compound & case & functional & remark & result \\
\hline
freestanding Ga2O3 membrane with (100) faces and 6 cation layers, taken from the β polymorph (C2/m) & indexed on a 12.2 × 3.0 × 5.8 Å cell, 2×1 cell, bare, doped with 1 Si for Ga and 1 N for O per 35 Å² cell, dopants in the middle layers & r²SCAN+rVV10 & not checked against measurements & mean effective coordination number of Si 4.0; mean bond length of Si 1.691 Å; mean Bader charge of Si 3.17 e; mean number of cations bound to N 4; mean bond length of N 1.950 Å; mean Bader charge of N -1.89 e \\
free-standing Hf0.5Zr0.5O2 slab (parent phase: polar orthorhombic Pca21, orientation: (111), cation layers: 6) & polar axis c, Hf and Zr in alternate planes, 1×2 cell, with 2 × (OH⁻ added on the positive face and H⁺ added on the negative face), doped with 1 Si for Hf per 91 Å² cell, dopants in the outermost cation layer at the polarization's negative face & r²SCAN+rVV10 & not checked against measurements & mean effective coordination number of Si 4.0; mean bond length of Si 1.650 Å; mean Bader charge of Si 3.19 e; mean change in the bond vectors far from the dopants 0.00 Å \\